Calculated properties

Ba2PoMnO6 (Fm-3m), (110) surface, 5.8 Å film; HSE12 (remark: not the ground state); largest spin moment on one atom 2.635 μB
orthorhombic Cd2O4Sn, Ag_Cd, sublattice concentration 1/8; MS0; net spin moment of the cell 1 μB; largest spin moment on one atom 0.432 μB
Cu2SiTe3 (Cm), neutral Si-on-Te antisite (next to 2 Cu and 2 Si), 30-atom cell, from the pure elements; OFR2 (remark: doubtful: it includes the strain energy of another functional's geometry); defect formation energy 1.1 eV
IrV3 (#225); PBEsol; calculated band gap 0.0 eV [measured: IrV3 (A15, Pm-3n): band gap = 0 eV (a metal, no gap)]
Cr2O6ScV (#146); r²SCAN+rVV10; largest spin moment on one atom 2.517 μB
AsBaCdF(100) surface (#129), 13.1 Å slab; LDA; electron affinity 2.9 eV
ordered Hg0.5Zn0.5S(11-20) surface (#160), 4.0 Å slab; r2SCAN; calculated smallest direct gap 2.207 eV
Ge5Si(10-10) surface (#189), 11.9 Å film with H-terminated surfaces; TM (remark: doubtful: it includes the strain energy of another functional's geometry); surface energy relative to the bulk and H2 molecules 0.344 J/m²
Ag4Au5 (#139), Ga_Au (next to 4 Ag and 8 Au), sublattice concentration 1/15; vdW-DF3-opt2 (remark: doubtful: it includes the strain energy of another functional's geometry); substitution energy -0.1 eV
Au8InSn2 (#12); vdW-DF3-opt1; density of states within about 0.4 eV of the Fermi level 0.343 states/eV per atom
CNTaTi(11-20) surface (#160), 7.7 Å slab; r2SCAN; work function 3.5 eV
Co4V2Si3Ge (Amm2); PBEsol+DMFT; largest lasting moment of a d shell in the paramagnet 1.379 μB; largest instantaneous moment of a d shell 2.348 μB; mass enhancement of the quasiparticles 2.162
NbRhZr2 (#123); r²SCAN+SOC; volume 19 Å³ per atom
Cs2I6Po (#225), Bi_Po, sublattice concentration 1/4; LDA; calculated widest gap near the Fermi level 1.242 eV; calculated gap between filled and empty levels 0.000 eV
Ba2CaO12PbTi4 (#42); HISS; calculated band gap 4.2 eV
ordered Ga0.2Al0.8As0.4Sb0.6(010) surface (#8), 6.3 Å slab; HSE06; calculated band gap 0.7 eV
Pt9Sc2Zn (#123), neutral Vac_Pt (site 2 of 4), 24-atom supercell, elemental reference states; r²SCAN+SOC; defect formation energy 1.7 eV
AlFeIrNb(110) surface (#216), 4.3 Å slab; HISS; calculated band gap 0.0 eV
Mg4Rh5Sc (#123); r²SCAN+SOC (remark: doubtful: it includes the strain energy of another functional's geometry); energy of formation -0.6 eV per atom
NaRuF6 (C2); optPBE-vdW; net moment 0.4 μB per atom
MgZrPtPd (F-43m), (110) surface, 6.9 Å film; HSE06 (remark: doubtful: it includes the strain energy of another functional's geometry); surface energy 1.4 J/m²
CoHfSi(100) surface (#139), 3.7 Å slab; HSE06; work function 4.4 eV
Ag5Se4 (#87); PET-MAD-S 1.6 (machine-learned potential); elastic constant C44 4.47 GPa; Poisson's ratio (Hill average) 0.417; longitudinal speed of sound in a polycrystal 3.074 km/s; transverse speed of sound in a polycrystal 1.161 km/s; elastic Debye temperature 133.2 K
Ti2NbIn (Fm-3m), (110) surface, 11.6 Å film; r2SCAN; work function 4.4 eV
PbF3 (Fm-3m), (001) surface, 9.0 Å film; HSE06; mean distance to the nearest neighbour 2.086 Å; distance between the film's outermost nuclei 8.311 Å; shortest distance between two atoms 1.991 Å
NiPd, thin film exposing the (11-20) face, ca. 8 Å thick, outermost palladium exchanged for ruthenium; PBEsol; mean distance to the nearest neighbour 2.409 Å; height between the outermost atoms 6.522 Å; distance from a replaced site to the nearest atom of the rest of the film 2.515 Å
CoFeP2Pd2 (#115); PBEsol+DMFT; largest lasting moment of a d shell in the paramagnet 0.275 μB; largest instantaneous moment of a d shell 1.671 μB; mass enhancement of the quasiparticles 1.289
Ge6SSe4Te (#156); PBE0; calculated widest gap near the Fermi level 1.084 eV; calculated gap between filled and empty levels 1.084 eV
CuCoS2 (R-3m); r2SCAN; lattice constant a 3.354 Å; lattice constant c 19.75 Å; density 4.830 g/cm³; mean distance to the nearest neighbour 2.169 Å; mean distance from Cu to its 2 nearest neighbours 2.141 Å
In3Ni2 (#164), Lu_In (11-fold site), sublattice concentration 1/18; optB88-vdW; density of states within about 0.4 eV of the Fermi level 0.368 states/eV per atom
Rh2Ta(001) surface (#63), 5.8 Å slab; LDA; work function 4.7 eV
I6Li2Te, freestanding sheet; PBEsol; ionization potential 6.4 eV